Calculated properties

Within r²SCAN+U+rVV10, VWO4 in No. 7 is found to have a bulk modulus K of 225 GPa. Within r²SCAN+rVV10, Ba5PrCoHf5O18 in No. 146 (remark: 4f moments left out) is found to have a net magnetization of 0.00 μB per atom. ordered W0.5Mo0.5O2 in No. 113 was studied in r²SCAN+U, where its net magnetization equals 0.00 μB per atom. Within the Boltzmann equation for a metal (r²SCAN, scaled by Ziman's formula, with PBEsol's spin-orbit correction), MgHfH4 in No. 166 (spin-orbit: if heavy) is found to have a phonon contribution to the resistivity at 77 K from Ziman's formula with the r2SCAN functional and any spin-orbit coupling (SOC) correction of 2.64 μΩ-cm. Within r2SCAN, Zr2MoN2 in No. 129 is found to have a shear elastic modulus of 150 GPa and an E of 379 GPa. Within r²SCAN+U, PbBiCrTiO6 in No. 146 is found to have a net magnetization of 0.00 μB per atom. Within r²SCAN+U, CaCr2O4 in Fd-3m is found to have a computed minimum vertical gap between the valence and conduction bands of 3.01 eV. Within r²SCAN+rVV10, Ag2Sc3AsTe4 in No. 166 is found to have a calculated density of 6.29 g/cc, a decomposition energy ΔEd (compound minus competing phases) of 23 meV per atom, a cohesive energy Ec of 4.25 eV/atom and a density of states at the Fermi energy of 0.09 per eV per atom. Fe7Co in No. 229 was studied in r2SCAN, where its calculated density equals 8.09 g/cc, its decomposition energy ΔEd (compound minus competing phases) equals 8 meV per atom, its cohesive energy Ec equals 4.73 eV/atom and its density of states at the Fermi energy equals 0.74 per eV per atom. BiSbPo in No. 156 was studied in r²SCAN+rVV10, where its formation enthalpy equals -0.08 eV/atom. ordered GeSe0.5S0.5 in No. 31 was studied in r²SCAN+rVV10, where its volume equals 22.4 Å^3/atom. Li4C4As in No. 11 was studied in PBEsol, where its net magnetization equals 0.00 μB per atom. A (11-20)-oriented surface of TiNb2 in No. 164 was studied in r²SCAN+rVV10, where its work function φ equals 4.67 eV. YTiO3 in No. 62 was studied in r²SCAN+U, where its net magnetization equals 0.00 μB per atom. As measured, YTiO3 (phase not stated) has a saturation moment per atom of 0.168 μB (single crystal, 4.2 K). Sc3ReC4 in No. 71 was studied in r2SCAN, where its r2SCAN square-wire resistivity ρ (w = 8 nm, T = 300 K) equals 29.5 μΩ-cm. Hf4Ni4Ga2SbAs in I-42m was studied in r2SCAN, where its calculated density equals 10.41 g/cc, its decomposition energy ΔEd (compound minus competing phases) equals 25 meV per atom and its cohesive energy Ec equals 5.33 eV/atom.